Calculated properties

Within r²SCAN+rVV10, Pt (001) deposited on AlF3 (01−12) (remark: this method failed a lab check: a work of adhesion's change between two substrates) is found to have a reversible work per unit area to separate the interface into two free surfaces of 0.350 J/m², a work of adhesion (capped at twice the metal surface energy) of 0.352 J/m² and a Young's contact angle of 149 °.
a Sb (0001)/Ta4AlC3 (0001) stack was studied in r²SCAN+rVV10, where its work per unit area to separate the interface into two free surfaces equals 1.89 J/m², its closest atomic contact across the interface equals 2.73 Å and its contact potential across the interface equals -0.830 eV.
a CuScS2 (11-20)/BAs (111)B stack was studied in r²SCAN+rVV10, where its work per unit area to separate the interface into two free surfaces equals 1.02 J/m², its closest atomic contact across the interface equals 1.79 Å and its dipole potential step across the interface equals -0.112 eV.
a trigonal La2O3 (0001)/Ba2ZnSb2 (110) stack was studied in r²SCAN+rVV10, where its work per unit area to separate the interface into two free surfaces equals 0.546 J/m², its closest atomic contact across the interface equals 2.55 Å and its dipole potential step across the interface equals 0.242 eV.